Computed values

Q: What does r²SCAN give for the (001) surface of SrMgO2 in Pnma (17.1 Å film)?
A: The calculated band gap is 3.30 eV.